Simulation summary

1. CoWP (Pnma), (010) surface, 7.5 Å film: PBEsol DOS near EF (about ±0.2 eV) 1.003 states/eV per atom
2. CuScAsCl (R3m), two-dimensional (2D) nanosheet, N = 2 layers: optB88-vdW DOS near EF (about ±0.2 eV) 0.958 states/eV per atom
3. TlPb, (11-20) film, about 10 Å thick ({110} on the underlying cubic axes): PBEsol DOS near EF (about ±0.2 eV) 0.414 states/eV per atom
4. ordered NbW₀.₅Mo₁.₅ (010) (Cmm2), 6.8 Å thick layer: PBE DOS near EF (about ±0.2 eV) 0.968 states/eV per atom
5. Fe₃Ge₂ (112̄0) (P6̄m2), 3.9 Å thick layer: PBEsol DOS near EF (about ±0.2 eV) 1.174 states/eV per atom, spin polarization P close to the Fermi level -30.60 %, maximum site-projected spin moment 1.991 μ_B
6. Ta₄WC₅ (I4/m): PBE DOS near EF (about ±0.2 eV) 0.346 states/eV per atom
7. CsCl-type LiPd: PBEsol DOS near EF (about ±0.2 eV) 0.343 states/eV per atom, average vF 7.555 10⁵ m/s
8. AgCuF₄ (001) (P2₁/c), 8.0 Å thick layer: LDA DOS near EF (about ±0.2 eV) 0.527 states/eV per atom
9. CrB-type nickel monoboride (001), 7.5 Å thick layer: r²SCAN+rVV10 DOS near EF (about ±0.2 eV) 0.338 states/eV per atom
10. Ni₂CuSn (Ama2): PBEsol DOS near EF (about ±0.2 eV) 0.585 states/eV per atom
11. Hf3SSe3Te2 (Cm), sheet, 2 layers: LDA DOS near EF (about ±0.2 eV) 0.166 states/eV per atom
12. LiMoC₂ (112̄0) (R3̄m), 9.2 Å thick layer: PBEsol DOS near EF (about ±0.2 eV) 0.381 states/eV per atom
13. Cu₃Al (010) (P2₁/m), 6.7 Å thick layer: r²SCAN (remark: doubtful) DOS near EF (about ±0.2 eV) 0.307 states/eV per atom
14. Pd₂InAs (Pmn2₁): LDA DOS near EF (about ±0.2 eV) 0.277 states/eV per atom
15. Ti₂HfCN₂ (010) (Immm), 8.9 Å thick layer: PBEsol DOS near EF (about ±0.2 eV) 0.317 states/eV per atom
16. LiMg₂Pt (110) (Fm3̄m), 11.3 Å thick layer: PBE DOS near EF (about ±0.2 eV) 0.389 states/eV per atom